crystal	symmetry	system	theory	work function [eV]
NbCo2Al(110)	P4/mmm, no. 123	3.9 Å thick film	r2SCAN meta-GGA	4.20
HfMoN2	P-6m2	(11-20) surface, 5.9 Å film	DFT (PBE)	3.96
Pd	-	(110) film, about 8 Å thick, with Pt for the outermost Pd	DFT (PBE)	5.36
CoAg(110)	P4/nmm, no. 129	3.9 Å thick film	DFT (PBEsol)	4.71